First-principles data

HSE06 on r2SCAN geometries run on Si (Fd-3m), interstitial He at the 90° Shockley partial, Burgers vector 1/6⟨112⟩, line along ⟨110⟩, glide plane (111), core structure: glide set, with the double-period reconstruction, one defect per 15.4 Å of line (remark: the same calculation in r2SCAN missed its lab check) finished: segregation energy to the dislocation for charge state 0, sign chosen so that positive means attraction = 0.53 eV
r2SCAN run on SiC (P6₃mc, hexagonal), substitutional Ge on the Si site at the Si-core 90° Shockley partial in the basal plane, 4H polytype, Burgers vector 1/3⟨1-100⟩, line along ⟨11-20⟩, glide plane (0001), core structure: glide set, with the single-period reconstruction, one defect per 12.3 Å of line (remark: this method missed its lab check in Si) finished: segregation energy to the dislocation for charge state 0, sign chosen so that positive means attraction = 0.33 eV
HSE06 on r2SCAN geometries run on Ge (Fd-3m), interstitial Pd at the perfect screw dislocation, Burgers vector 1/2⟨110⟩, line along ⟨110⟩, core structure: glide set, reconstructed with a double period, one defect per 16.1 Å of line (remark: the same calculation in r2SCAN missed its lab check in Si; an electronic state is unsure) finished: segregation energy to the dislocation for charge state 0, sign chosen so that positive means attraction = 1.15 eV
r2SCAN run on GaAs (F4̄3m, cubic), Li_i at the As-terminated core of the 30° Shockley partial, Burgers vector 1/6⟨112⟩, line along ⟨110⟩, glide plane (111), core structure: glide set, with its core atoms paired along the line, one defect per 16.0 Å of line (remark: this method missed its lab check in Si; includes the potential of a charged line, which depends on the cell) finished: defect–dislocation binding energy at midgap EF, q = -1 at the core and q = +1 in the bulk, positive for attraction = 0.60 eV, segregation energy to the dislocation for charge state +1, sign chosen so that positive means attraction = -0.04 eV
HSE06 on r2SCAN geometries run on CdTe (F4̄3m, cubic), Ag_i at the Cd-terminated core of the 30° Shockley partial, Burgers vector 1/6⟨112⟩, line along ⟨110⟩, glide plane (111), core structure: glide set, unreconstructed, one defect per 18.5 Å of line (remark: the same calculation in r2SCAN missed its lab check in Si; includes the potential of a charged line, which depends on the cell) finished: defect–dislocation binding energy at EF = EV + 0.38 eV, positive for attraction = -0.18 eV, defect–dislocation binding energy at EF = EV + 1.46 eV, positive for attraction = 0.62 eV
r2SCAN on PBEsol geometries run on Ta (Im3̄m, cubic), fluorine interstitial at a 71° mixed dislocation with Burgers vector b = 1/2⟨111⟩, Burgers vector 1/2⟨111⟩, line along ⟨111⟩, glide plane (110), one defect per 8.5 Å of line (remark: this method missed its lab check) finished: defect–dislocation binding energy, positive for attraction = 0.71 eV
HSE06 on r2SCAN geometries run on AlSb (F4̄3m, cubic), iron on the aluminum sublattice at the Sb-core 30° Shockley partial dislocation, Burgers vector 1/6⟨112⟩, line along ⟨110⟩, glide plane (111), core structure: glide set, with its core atoms paired along the line, one defect per 17.5 Å of line (remark: the same calculation in r2SCAN missed its lab check in Si; includes the potential of a charged line, which depends on the cell) finished: segregation energy to the dislocation for charge state -1, sign chosen so that positive means attraction = 0.48 eV
HSE06 on r2SCAN geometries run on GaP (F4̄3m, cubic), copper on the gallium sublattice at the P-core 30° Shockley partial dislocation, Burgers vector 1/6⟨112⟩, line along ⟨110⟩, glide plane (111), core structure: glide set, with its core atoms paired along the line, one defect per 15.4 Å of line (remark: the same calculation in r2SCAN missed its lab check in Si; includes the potential of a charged line, which depends on the cell) finished: segregation energy to the dislocation for charge state -2, sign chosen so that positive means attraction = 0.76 eV, segregation energy to the dislocation for charge state -1, sign chosen so that positive means attraction = 0.98 eV
RPBE run on Fe (Im3̄m, cubic), substitutional Ta on the Fe site at the 1/2⟨111⟩ screw dislocation, Burgers vector 1/2⟨111⟩, line along ⟨111⟩, one defect per 7.4 Å of line (remark: the same calculation in r2SCAN missed its lab check; functionals differ widely in iron) finished: defect–dislocation binding energy, positive for attraction = 0.07 eV
PBEsol run on Mo (Im3̄m, cubic), S occupying an interstitial site at a ⟨100⟩ dislocation of edge character, Burgers vector ⟨100⟩, line along ⟨011⟩, glide plane (011), one defect per 8.9 Å of line (remark: the same calculation in r2SCAN missed its lab check in other metals) finished: defect–dislocation binding energy, positive for attraction = 6.17 eV